* CrTiWN3 (space group P-3m1): LDA density of electronic states g(E) within roughly 0.4 eV on either side of the Fermi level 0.596 states/eV per atom, spin polarization near E<sub>F</sub> 20.11 %, maximum site-projected spin moment 1.587 μB
* trigonal CHf<sub>5</sub>N<sub>5</sub>Nb (space group P3m1): optB86b-vdW density of electronic states g(E) within roughly 0.4 eV on either side of the Fermi level 0.304 states/eV per atom
* CrN (space group I4/mmm): revPBE (remark: doubtful) density of electronic states g(E) within roughly 0.4 eV on either side of the Fermi level 0.362 states/eV per atom
* TiMoAl4 (space group P2/c): PBEsol density of electronic states g(E) within roughly 0.4 eV on either side of the Fermi level 0.650 states/eV per atom
* LiMn3Fe2O8 (space group R3m): revTPSS density of electronic states g(E) within roughly 0.4 eV on either side of the Fermi level 0.470 states/eV per atom, spin polarization near E<sub>F</sub> -96.61 %, maximum site-projected spin moment 3.511 μB
* TaSbSe5 (space group Cmmm), at 20 GPa: LDA density of electronic states g(E) within roughly 0.4 eV on either side of the Fermi level 0.643 states/eV per atom
* WCrAl10 (space group P312): PBE density of electronic states g(E) within roughly 0.4 eV on either side of the Fermi level 0.251 states/eV per atom
* trigonal C<sub>3</sub>Si<sub>2</sub>Ta (space group P3m1): PBE (remark: doubtful) density of electronic states g(E) within roughly 0.4 eV on either side of the Fermi level 0.201 states/eV per atom
* trigonal Ge<sub>2</sub>Pb (space group P3m1), in the unit cell of SnGe<sub>2</sub>: PBEsol density of electronic states g(E) within roughly 0.4 eV on either side of the Fermi level 0.240 states/eV per atom
* Mn<sub>2</sub>Ti Laves phase, -0.75% biaxial strain parallel to (0001): r²SCAN density of electronic states g(E) within roughly 0.4 eV on either side of the Fermi level 1.212 states/eV per atom, strain energy 1.588 meV per atom, mean in-plane stress σ<sub>∥</sub> (positive = tensile) -2.787 GPa
* orthorhombic BFe<sub>3</sub> (space group Pnma): r²SCAN density of electronic states g(E) within roughly 0.4 eV on either side of the Fermi level 0.478 states/eV per atom, spin polarization near E<sub>F</sub> -39.52 %, maximum site-projected spin moment 2.695 μB
* rhombohedral Co<sub>3</sub>Ni<sub>4</sub>Pd<sub>8</sub>Pt (space group R3m): r²SCAN density of electronic states g(E) within roughly 0.4 eV on either side of the Fermi level 1.004 states/eV per atom, spin polarization near E<sub>F</sub> -56.79 %, maximum site-projected spin moment 2.186 μB
* Ta5V3N8 (space group Fmm2): PBE density of electronic states g(E) within roughly 0.4 eV on either side of the Fermi level 0.126 states/eV per atom
* monoclinic CoMo<sub>2</sub>NiSi<sub>8</sub> (space group P2/m): LDA density of electronic states g(E) within roughly 0.4 eV on either side of the Fermi level 0.353 states/eV per atom
* CaMgCuS3 (space group P-62c): PBE (remark: doubtful) density of electronic states g(E) within roughly 0.4 eV on either side of the Fermi level 0.519 states/eV per atom
* orthorhombic Ge<sub>3</sub>PbSi<sub>2</sub> (space group C222), +3% biaxial strain parallel to (010): PBE density of electronic states g(E) within roughly 0.4 eV on either side of the Fermi level 0.111 states/eV per atom, strain energy 12.88 meV per atom, mean in-plane stress σ<sub>∥</sub> (positive = tensile) 2.619 GPa
* GaAlBAs3 (space group P63mc): vdW-DF-C09 density of electronic states g(E) within roughly 0.4 eV on either side of the Fermi level 0.358 states/eV per atom
* monoclinic FeNiO<sub>2</sub> (space group C2/m), -1% biaxial strain parallel to (100): PBE (remark: doubtful) density of electronic states g(E) within roughly 0.4 eV on either side of the Fermi level 0.690 states/eV per atom
* fcc Ni, nonmagnetic calculation: TPSS (remark: doubtful) density of electronic states g(E) within roughly 0.4 eV on either side of the Fermi level 2.161 states/eV per atom
* W4As3Te2Br3 (space group Pm): PBE+D3(BJ) density of electronic states g(E) within roughly 0.4 eV on either side of the Fermi level 0.504 states/eV per atom
* tetragonal MgSi<sub>8</sub>Ti<sub>11</sub> (space group P4/m): WC density of electronic states g(E) within roughly 0.4 eV on either side of the Fermi level 0.749 states/eV per atom
* orthorhombic Mo<sub>3</sub>S<sub>2</sub>Te<sub>6</sub>V (space group Pmm2): r²SCAN (remark: doubtful) density of electronic states g(E) within roughly 0.4 eV on either side of the Fermi level 0.298 states/eV per atom
* tetragonal Al<sub>10</sub>Co<sub>2</sub>Cu<sub>2</sub>Ir (space group P4mm): PBEsol density of electronic states g(E) within roughly 0.4 eV on either side of the Fermi level 0.449 states/eV per atom
* orthorhombic B<sub>5</sub>P<sub>6</sub>Sb (space group Amm2): LDA density of electronic states g(E) within roughly 0.4 eV on either side of the Fermi level 0.283 states/eV per atom